transition-state theory on rev-vdW-DF2//r²SCAN+rVV10 predicts that MoF6 adsorbed on amorphous WO3 with 4.1 OH per nm² (a model of tungsten's native oxide) (1.46 nm² cell, gas at 10 Pa) (remark: not checked against measurements; one patch of a glass that a learned potential made) has a base-10 logarithm of the equilibrium fractional coverage of the intact adsorbate at 250 °C, without reactions of -8.5.